Computed values

In$_{2}$Ga$_{2}$Te$_{3}$O$_{3}$ (space group Cm, No. 8) by r2SCAN+D3(BJ) → density 5.859 g/cm³, mean distance to the nearest neighbour 2.179 Å, lattice constant a 22.32 Å, lattice constant b 3.180 Å, lattice constant c 6.451 Å, β of the conventional cell 97.97 °
PdPt$_{2}$Ni$_{8}$ (space group C2/m, No. 12) by PBEsol → density 12.43 g/cm³, mean distance to the nearest neighbour 2.489 Å, lattice constant a 12.93 Å, lattice constant b 3.634 Å, lattice constant c 5.709 Å, β of the conventional cell 105.7 °